{"formula": "In₃Se₂S", "sg": "#156", "xc": "HSE06+D3(BJ)", "calculated widest gap near the Fermi level [eV]": 1.286, "calculated gap between filled and empty levels [eV]": 1.286}
{"formula": "Cs₂AgAuTe₂", "sg": "#187", "case": "K_Cs center, 1 in 8", "xc": "MACE-MPA-0 (machine-learned potential)", "substitution energy [eV]": 0.10}